Q: What does scalar-relativistic r2SCAN give for an isolated Xe⁰–Hf⁰ atom pair (lowest-lying electronic state obtained)?
A: The highest occupied orbital eigenvalue ε_H at 1.5 Å is -3.52 eV, the highest occupied orbital eigenvalue ε_H at 1.6 Å is -3.10 eV, the highest occupied orbital eigenvalue ε_H at 1.8 Å is -2.98 eV, the highest occupied orbital eigenvalue ε_H at 2 Å is -3.05 eV, the highest occupied orbital eigenvalue ε_H at 2.2 Å is -2.97 eV and the highest occupied orbital eigenvalue ε_H at 2.4 Å is -2.99 eV.

Q: What does scalar-relativistic r2SCAN give for an isolated Zn⁰–Sr⁰ atom pair (lowest-lying electronic state obtained)?
A: The highest occupied orbital eigenvalue ε_H at 0.25 Å is -3.63 eV, the highest occupied orbital eigenvalue ε_H at 0.3 Å is -3.91 eV, the highest occupied orbital eigenvalue ε_H at 0.35 Å is -4.69 eV, the highest occupied orbital eigenvalue ε_H at 0.4 Å is -6.15 eV, the highest occupied orbital eigenvalue ε_H at 0.45 Å is -4.17 eV and the highest occupied orbital eigenvalue ε_H at 0.5 Å is -3.15 eV.

Q: What does scalar-relativistic r2SCAN give for an isolated pair of neutral K and As atoms (lowest electronic state found)?
A: The highest occupied orbital eigenvalue ε_H at 1.8 Å is -3.93 eV, the highest occupied orbital eigenvalue ε_H at 2 Å is -3.82 eV, the highest occupied orbital eigenvalue ε_H at 2.2 Å is -3.38 eV, the highest occupied orbital eigenvalue ε_H at 2.4 Å is -3.15 eV and the highest occupied orbital eigenvalue ε_H at 2.6 Å is -2.96 eV.

Task: estimate the scalar-relativistic r2SCAN result for an isolated Tc⁰–Te⁰ atom pair (lowest-lying electronic state obtained).
Answer: highest occupied orbital eigenvalue ε_H at 1.4 Å -4.30 eV, highest occupied orbital eigenvalue ε_H at 1.5 Å -4.38 eV, highest occupied orbital eigenvalue ε_H at 1.6 Å -4.40 eV, highest occupied orbital eigenvalue ε_H at 1.8 Å -4.58 eV, highest occupied orbital eigenvalue ε_H at 2 Å -4.72 eV and highest occupied orbital eigenvalue ε_H at 2.2 Å -4.89 eV

Q: What does scalar-relativistic r2SCAN give for an isolated Be⁰–Ba⁰ atom pair (lowest-lying electronic state obtained)?
A: The highest occupied orbital eigenvalue ε_H at 2.6 Å is -2.42 eV.

Task: estimate the scalar-relativistic r2SCAN result for an isolated pair of neutral Ta and Bi atoms (lowest electronic state found).
Answer: highest occupied orbital eigenvalue ε_H at 1.6 Å -4.54 eV, highest occupied orbital eigenvalue ε_H at 1.8 Å -4.75 eV, highest occupied orbital eigenvalue ε_H at 2 Å -4.95 eV, highest occupied orbital eigenvalue ε_H at 2.2 Å -4.92 eV and highest occupied orbital eigenvalue ε_H at 2.4 Å -5.01 eV

Task: estimate the scalar-relativistic r2SCAN result for an isolated Ti⁰–Te⁰ atom pair (lowest-lying electronic state obtained).
Answer: highest occupied orbital eigenvalue ε_H at 0.6 Å -4.36 eV, highest occupied orbital eigenvalue ε_H at 0.7 Å -4.57 eV, highest occupied orbital eigenvalue ε_H at 0.8 Å -4.98 eV, highest occupied orbital eigenvalue ε_H at 0.9 Å -5.21 eV, highest occupied orbital eigenvalue ε_H at 1 Å -3.85 eV and highest occupied orbital eigenvalue ε_H at 1.1 Å -4.46 eV

Q: What does scalar-relativistic r2SCAN give for an isolated Xe⁰–Ba⁰ atom pair (lowest-lying electronic state obtained)?
A: The highest occupied orbital eigenvalue ε_H at 0.35 Å is -3.87 eV, the highest occupied orbital eigenvalue ε_H at 0.4 Å is -4.26 eV, the highest occupied orbital eigenvalue ε_H at 0.45 Å is -5.73 eV, the highest occupied orbital eigenvalue ε_H at 0.5 Å is -7.70 eV, the highest occupied orbital eigenvalue ε_H at 0.6 Å is -5.54 eV and the highest occupied orbital eigenvalue ε_H at 0.7 Å is -4.39 eV.

Q: What does scalar-relativistic r2SCAN give for an isolated Y⁰–In⁰ atom pair (lowest-lying electronic state obtained)?
A: The highest occupied orbital eigenvalue ε_H at 2.2 Å is -3.36 eV, the highest occupied orbital eigenvalue ε_H at 2.4 Å is -3.85 eV and the highest occupied orbital eigenvalue ε_H at 2.6 Å is -3.91 eV.

Task: estimate the scalar-relativistic r2SCAN result for an isolated B⁰–Al⁰ atom pair (lowest-lying electronic state obtained).
Answer: highest occupied orbital eigenvalue ε_H at 1.3 Å -5.26 eV, highest occupied orbital eigenvalue ε_H at 1.4 Å -5.45 eV, highest occupied orbital eigenvalue ε_H at 1.5 Å -5.63 eV, highest occupied orbital eigenvalue ε_H at 1.6 Å -5.80 eV and highest occupied orbital eigenvalue ε_H at 1.8 Å -5.44 eV

Task: estimate the scalar-relativistic r2SCAN result for an isolated Sc⁰–Sb⁰ atom pair (lowest-lying electronic state obtained).
Answer: highest occupied orbital eigenvalue ε_H at 1.2 Å -3.24 eV, highest occupied orbital eigenvalue ε_H at 1.3 Å -3.85 eV, highest occupied orbital eigenvalue ε_H at 1.4 Å -3.83 eV, highest occupied orbital eigenvalue ε_H at 1.5 Å -3.40 eV, highest occupied orbital eigenvalue ε_H at 1.6 Å -3.93 eV and highest occupied orbital eigenvalue ε_H at 1.8 Å -4.09 eV

Q: What does scalar-relativistic r2SCAN give for an isolated Cr⁰–Lu⁰ atom pair (lowest-lying electronic state obtained)?
A: The highest occupied orbital eigenvalue ε_H at 1.3 Å is -3.09 eV, the highest occupied orbital eigenvalue ε_H at 1.4 Å is -2.68 eV, the highest occupied orbital eigenvalue ε_H at 1.5 Å is -3.18 eV, the highest occupied orbital eigenvalue ε_H at 1.6 Å is -3.42 eV, the highest occupied orbital eigenvalue ε_H at 1.8 Å is -3.47 eV and the highest occupied orbital eigenvalue ε_H at 2 Å is -3.01 eV.